Simulation summary

At the r2SCAN meta-GGA level, Mg_Ag^0 (site 3 of 3) in monoclinic MgAg3 (No. 12) (32-atom cell) shows a near-Fermi-level density of states (DOS, window half-width ≈ 0.4 eV) of 0.263 states/eV per atom.